DFT results

[PBEsol on HSE06 geometries] bixbyite In2O3 (space group Ia-3), Cr on In's site, charge +2, spin 1/2, on the In site with 6 O at a mean 2.19 Å, about C2 symmetry, nucleus: Cr with 6 O at 1.73 to 2.24 Å, part of the defect and with the most spin (remark: transition-metal guests' couplings missed their lab check; the orbital term is left out, and may be large): A_iso(⁵³Cr) = 27.4 MHz, chromium-53 anisotropic hyperfine coupling T (A∥ = a_iso + 2T) = 24.4 MHz